Relaxed structures from a DFT study of a free-standing 1.3 nm thick (0001) film of TaN (P-6m2); 9 atomic layers, both faces Ta-terminated, with 6.7 Cl atoms/nm² adsorbed in an ordered layer on the top face

They can include metastable forms, forms that only their symmetry keeps from distorting, and reference structures, such as a clean host or a free molecule. Many lattices were held, and may come from another functional.

A film (4 N and 5 Ta atoms), relaxed in r2SCAN:
9
Lattice="2.9372 0 0 1.4686 2.5437 0 0 0 26.5" pbc="T T F"
Ta 0 0 7.468
N 2.937 1.696 8.94
Ta 0 0 10.354
N 2.937 1.696 11.804
Ta 0 0 13.25
N 2.937 1.696 14.696
Ta 0 0 16.146
N 2.937 1.696 17.56
Ta 0 0 19.032

A film (4 N and 5 Ta atoms, net moment 0.6 μB), relaxed in r2SCAN:
9
Lattice="2.9372 0 0 1.4686 2.5437 0 0 0 26.5" pbc="T T F"
Ta 0 0 7.468
N 2.937 1.696 8.94
Ta 0 0 10.354
N 2.937 1.696 11.804
Ta 0 0 13.25
N 2.937 1.696 14.696
Ta 0 0 16.146
N 2.937 1.696 17.56
Ta 0 0 19.032

A film (1 Cl, 8 N and 10 Ta atoms), relaxed in PBEsol:
19
Lattice="4.4058 2.5437 0 -1.4686 2.5437 0 0 0 26.5" pbc="T T F"
Ta 1.46 2.545 7.509
Ta 4.397 2.545 7.509
N -0.008 1.697 8.962
N 2.929 1.698 8.962
Ta 1.461 2.546 10.369
Ta 4.399 2.546 10.369
N -0.006 1.699 11.812
N 2.931 1.699 11.812
Ta 1.463 2.548 13.244
Ta 4.401 2.548 13.242
N -0.004 1.701 14.68
N 2.933 1.701 14.687
Ta -0.004 0.007 16.114
Ta 1.466 2.551 16.117
N -0.007 1.701 17.536
N 2.937 1.705 17.562
Ta 0.028 0.026 18.96
Ta 1.419 2.525 18.988
Cl 2.952 1.715 20.753

A film (1 Cl, 8 N and 10 Ta atoms, net moment 0.2 μB), relaxed in r2SCAN:
19
Lattice="4.4058 2.5437 0 -1.4686 2.5437 0 0 0 26.5" pbc="T T F"
Ta -1.41 2.549 7.484
Ta 1.527 2.549 7.484
N 0.059 1.701 8.957
N 1.527 4.245 8.957
Ta -1.41 2.549 10.371
Ta 1.527 2.549 10.37
N 0.059 1.701 11.827
N 1.528 4.245 11.826
Ta -1.41 2.549 13.268
Ta 1.528 2.549 13.266
N 0.059 1.701 14.723
N 1.527 4.245 14.716
Ta -1.409 2.55 16.163
Ta 1.527 2.549 16.158
N 0.06 1.702 17.621
N 1.525 4.244 17.587
Ta 1.56 2.568 19.028
Ta 2.947 5.065 19.055
Cl 0.076 1.711 20.849

A film (1 Cl, 8 N and 10 Ta atoms), relaxed in PBEsol:
19
Lattice="4.4058 2.5437 0 -1.4686 2.5437 0 0 0 26.5" pbc="T T F"
Ta 1.398 2.511 7.543
Ta 4.335 2.511 7.543
N -0.073 1.662 8.995
N 2.864 1.662 8.995
Ta 1.393 2.508 10.403
Ta 4.33 2.508 10.403
N -0.077 1.659 11.842
N 2.86 1.659 11.842
Ta 1.39 2.506 13.277
Ta 4.327 2.506 13.277
N -0.077 1.659 14.711
N 2.857 1.657 14.71
Ta 4.327 2.506 16.148
Ta 1.388 2.505 16.152
N -0.078 1.658 17.569
N 2.858 1.658 17.556
Ta 1.389 2.506 19.035
Ta 4.299 2.49 18.999
Cl 1.313 0.766 20.877

A film (1 Cl, 8 N and 10 Ta atoms, net moment 0.4 μB), relaxed in r2SCAN:
19
Lattice="4.4058 2.5437 0 -1.4686 2.5437 0 0 0 26.5" pbc="T T F"
Ta 1.394 2.508 7.491
Ta 4.331 2.508 7.491
N -0.075 1.66 8.963
N 2.862 1.66 8.963
Ta 1.393 2.508 10.376
Ta 4.33 2.508 10.376
N -0.076 1.66 11.828
N 2.861 1.66 11.828
Ta 1.392 2.507 13.272
Ta 4.329 2.507 13.271
N -0.076 1.66 14.716
N 2.858 1.658 14.717
Ta 1.388 2.505 16.17
Ta 4.328 2.507 16.163
N -0.078 1.659 17.59
N 2.86 1.659 17.587
Ta 4.303 2.492 19.037
Ta 1.389 2.505 19.083
Cl 1.311 0.765 20.955
